When the (010) face of Ti3MoN2 (space group Imm2, no. 44) (film thickness 8.3 Å) is calculated with PBEsol, the density of states within about 0.2 eV of the Fermi level is 0.846 states/eV per atom.
We ran PBE on a (11-20) film of NbB2 (about 9 Å thick, with W for the outermost Nb) and found that its density of states within about 0.2 eV of the Fermi level is 0.391 states/eV per atom.
We ran PBEsol on a (001)-cut slab of Co3Se4 (tricobalt tetraselenide) (thickness ≈ 11 Å) and found that its density of states within about 0.2 eV of the Fermi level is 0.908 states/eV per atom and its spin polarisation near the Fermi level is 0.47 %.
When the (111) face of Fe (iron) (space group Fm-3m, no. 225) (film thickness 5.9 Å) is calculated with LDA (remark: doubtful), the density of states within about 0.2 eV of the Fermi level is 1.565 states/eV per atom.